Computed values

At the HSE06 level, ZrCoZn (space group No. 189) (remark: doubtful: it relaxed to a cell whose proportions differ from the given one's by over 8%) shows a DOS near E_F (about ±0.4 eV) of 0.535 states/eV per atom.